DFT results

DFT (PBEsol) predicts that the band of the Si-O stretch of O bonded to Hf and Si (mixed with the antisymmetric Hf-O stretch of O bonded to Hf and Si; the lower in wavenumber of 2 such; one mode per cell) at the reacting site after the step Hf-O-H* + SiMe3(NMe2) → Hf-O-SiMe3* + HNMe2 (earlier: HfCl4 binds at O-H and loses Cl as HCl, then H2O replaces the grafted group's Cl with OH, releasing HCl (three times)) on α-cristobalite SiO2(101) with 4.9 single silanols per nm² (1.6 nm² cell) (remark: not checked against measurements; another conformer than in r2SCAN+rVV10; a dipole slope is far from the other methods'; the product may have lower forms; rough, from few k-points) has a total in-plane IR intensity per cell (both components added) of 280 km/mol.